DFT results

r2SCAN+rVV10 run on Ba₂P₇Cl (P2₁/m, monoclinic) finished: energy of formation = -1.00 eV per atom
r2SCAN+rVV10 run on TlAl₃Te₅ (P2₁, monoclinic) finished: energy of formation = -0.49 eV per atom
DFT-r2SCAN run on Cs3AlH4I2 (P4/nbm) finished: energy of formation = -0.87 eV per atom
r2SCAN+rVV10 run on KCoS₂ (I4̄m2, tetragonal) finished: energy of formation = -0.77 eV per atom
r2SCAN+rVV10 run on Na5LaSe4 (I222) finished: energy of formation = -1.38 eV per atom
DFT-PBE run on Zr9Os8Cl2 (P-4m2) finished: energy of formation = -0.70 eV per atom
DFT-PBE run on Na₂SO₄ (I4̄2d, tetragonal) finished: energy of formation = -1.78 eV per atom [experiment: Na2SO4 (V, orthorhombic, Fddd): formation enthalpy = -331.52 kcal/mol (298.15 K)]
r2SCAN+U run on FePdF₆ (P1̄, triclinic) finished: energy of formation = -2.02 eV per atom
DFT-r2SCAN run on Ca6GaSiN2 (P4/mmm) finished: energy of formation = -0.76 eV per atom
DFT-r2SCAN run on Ta₃Nb₄V (Im3̄m, cubic) finished: energy of formation = 0.02 eV per atom
DFT-r2SCAN run on Ba2AuBi6 (Fm-3m) finished: energy of formation = -0.46 eV per atom
DFT-HSE06 run on AlB₃O₆ (C2, monoclinic) finished: energy of formation = -2.62 eV per atom
DFT-r2SCAN run on RhBe2 (I4/mmm) finished: energy of formation = -0.54 eV per atom
DFT-r2SCAN run on RbIn₂SbO₆ (R3̄, rhombohedral) finished: energy of formation = -1.77 eV per atom
r2SCANh run on CdAl₄S₇ (C2, monoclinic) finished: energy of formation = -1.21 eV per atom
DFT-r2SCAN run on BaMnSnP₂ (Cmcm, orthorhombic) finished: energy of formation = -0.76 eV per atom
r2SCAN+rVV10 run on Th₂Co₂I (P6₃/mmc, hexagonal), non-spin-polarized finished: energy of formation = -0.47 eV per atom
DFT-r2SCAN run on AgTaWO₆ (R3, rhombohedral) finished: energy of formation = -2.25 eV per atom
DFT-HSE06 run on Rb₂PbMgF₆ (Fm3̄m, cubic) finished: energy of formation = -2.95 eV per atom
DFT-r2SCAN run on BaTh₂S₅ (I4/mcm, tetragonal) finished: energy of formation = -2.33 eV per atom
DFT-r2SCAN run on cubic perovskite CsPbF₃ finished: energy of formation = -2.70 eV per atom
DFT-PBE run on Ba₂ReO₅ (Cmcm, orthorhombic), non-spin-polarized finished: energy of formation = -2.33 eV per atom
DFT-r2SCAN run on Na₃Mg₂NbO₆ (C2/m, monoclinic) finished: energy of formation = -2.60 eV per atom
DFT-PBE run on Rb₂CuMnCl₆ (I4/mmm, tetragonal) finished: energy of formation = -1.35 eV per atom
DFT-PBE run on LiNiAs (P6₃/mmc, hexagonal) finished: energy of formation = -0.47 eV per atom
DFT-r2SCAN run on FeGe₂As (I2₁2₁2₁, orthorhombic) finished: energy of formation = 0.23 eV per atom
DFT-r2SCAN run on BaSrIrH₅ (P4/nmm, tetragonal) finished: energy of formation = -0.68 eV per atom
DFT-r2SCAN run on Na₂MgBeF₆ (Fm3̄m, cubic) finished: energy of formation = -3.31 eV per atom
DFT-PBE run on Cs₂AgSb (Cmcm, orthorhombic) finished: energy of formation = -0.40 eV per atom
r2SCAN+U run on UO₃ (P6/mmm, hexagonal) finished: energy of formation = -2.98 eV per atom [experiment: UO3 (orthorhombic): formation enthalpy = -1223.8 kJ/mol, or -3.171 eV/atom (298 K)]
r2SCAN+rVV10 run on Cs₂CdPdCl₆ (I4/mmm, tetragonal) finished: energy of formation = -1.61 eV per atom
r2SCAN+rVV10 run on BiBO₃ (P2₁, monoclinic) finished: energy of formation = -1.95 eV per atom